r2SCAN+rVV10 run on TaMo3ReS10 in Cm, sheet, 1 layer (remark: doubtful: it includes the strain energy of another functional's geometry) finished: formation energy = -1.0 eV/atom
LAK run on Sc2Ni2BiSb in R3m (remark: doubtful: it includes the strain energy of another functional's geometry) finished: formation energy = -0.7 eV/atom